* CaCO$_3$ [Pnma], +1% (010) biaxial strain: PBE maximum distance from C to its first-shell neighbors 1.303 angstrom, strain perpendicular to the (010) plane -0.711 %
* GeSi$_6$C [Pm], +2.4% axial strain in the [010] direction: PBEsol maximum distance from C to its first-shell neighbors 2.102 angstrom, average lateral strain -0.510 %
* Sn3Si4C5Ge2 [Cm], -2.4% biaxial strain in the (001) plane: PBEsol maximum distance from C to its first-shell neighbors 2.363 angstrom, strain perpendicular to the (001) plane 1.456 %
* SnSi$_3$C$_2$Ge$_2$ [Cm], -2% axial strain in the [001] direction: PBEsol maximum distance from C to its first-shell neighbors 2.220 angstrom, average lateral strain 0.530 %
* WSiC$_2$ [Cm], +0.5% axial strain in the [100] direction: r2SCAN maximum distance from C to its first-shell neighbors 2.174 angstrom, average lateral strain -0.141 %
* Ti$_4$CN$_3$ [Cmmm]: PBE maximum distance from C to its first-shell neighbors 2.124 angstrom
* PbSi$_2$C$_3$ [Imm2], +1.6% axial strain in the [010] direction: PBE maximum distance from C to its first-shell neighbors 1.947 angstrom, average lateral strain -0.286 %
* Ti$_2$NbTa$_2$C$_5$ [C2/m], +0.75% (100) biaxial strain: PBE maximum distance from C to its first-shell neighbors 2.275 angstrom, strain perpendicular to the (100) plane -0.418 %
* HfTiC2 [Pmmn], +1.5% biaxial strain in the (010) plane: PBE maximum distance from C to its first-shell neighbors 2.348 angstrom, strain perpendicular to the (010) plane -0.662 %
* GeTiCSn [Pmm2]: PBE maximum distance from C to its first-shell neighbors 2.169 angstrom
* Ge$_2$COS [Cc], -0.75% (001) biaxial strain: PBE maximum distance from C to its first-shell neighbors 1.893 angstrom, strain perpendicular to the (001) plane 0.128 %
* Ta2NbCN2 [Imm2], +2% biaxial strain in the (001) plane: PBE maximum distance from C to its first-shell neighbors 2.228 angstrom, strain perpendicular to the (001) plane -1.435 %
* Ge$_2$CO$_6$ [C222]: PBE maximum distance from C to its first-shell neighbors 1.392 angstrom
* Hf$_2$TiC$_3$ [P2/m], -2.4% (001) biaxial strain: PBEsol maximum distance from C to its first-shell neighbors 2.279 angstrom, strain perpendicular to the (001) plane 1.397 %
* ordered Ge$_{0.5}$Si$_{4.5}$C$_2$ [Cm], +1% (100) biaxial strain: r2SCAN maximum distance from C to its first-shell neighbors 2.069 angstrom, strain perpendicular to the (100) plane -0.408 %
* Ta$_3$WC$_2$N$_2$ [Cm], +2.4% (100) biaxial strain: PBE maximum distance from C to its first-shell neighbors 2.292 angstrom, strain perpendicular to the (100) plane -0.723 %
* SrYCo$_4$C$_4$ [F222], -1% (001) biaxial strain: PBEsol maximum distance from C to its first-shell neighbors 1.967 angstrom, strain perpendicular to the (001) plane 1.043 %
* Ti$_8$CN$_3$ [C222], +2.4% (001) biaxial strain: r2SCAN maximum distance from C to its first-shell neighbors 2.101 angstrom, strain perpendicular to the (001) plane -1.716 %
* TiTa$_2$NbC$_4$ [C2/m], -1% axial strain in the [100] direction: r2SCAN maximum distance from C to its first-shell neighbors 2.249 angstrom, average lateral strain 0.233 %
* Ti$_4$Nb$_2$C$_3$N$_3$ [Pm], +1.6% (001) biaxial strain: r2SCAN maximum distance from C to its first-shell neighbors 2.204 angstrom, strain perpendicular to the (001) plane -1.067 %
* SnSi5C6 [C2], +0.8% biaxial strain in the (100) plane: r2SCAN maximum distance from C to its first-shell neighbors 2.135 angstrom, strain perpendicular to the (100) plane -0.223 %
* Hf$_5$NbC$_6$ [C2/m], +1% (001) biaxial strain: r2SCAN maximum distance from C to its first-shell neighbors 2.345 angstrom, strain perpendicular to the (001) plane -0.484 %
* HfTiMo$_2$C$_4$ [C2/m], -3% axial strain in the [010] direction: r2SCAN maximum distance from C to its first-shell neighbors 2.357 angstrom, average lateral strain 0.714 %
* ordered Ge$_{0.5}$Si$_{1.5}$C$_3$ [Cm], +2.4% (010) biaxial strain: r2SCAN maximum distance from C to its first-shell neighbors 1.646 angstrom, strain perpendicular to the (010) plane -2.589 %